Computed values

r2SCAN molecular dynamics gives one impact of a neutral 6.8 eV Xe atom on clean Pt(111) surface (polar angle of incidence 45°, impact parameters of 1.31 Å and 1.61 Å with respect to two first-layer Pt atoms, surface temperature 0 K, depth counted downward from the top host atom) (remark: one trajectory, not a mean) a kinetic energy of the slab (at 392.3 fs) of 1.27 eV.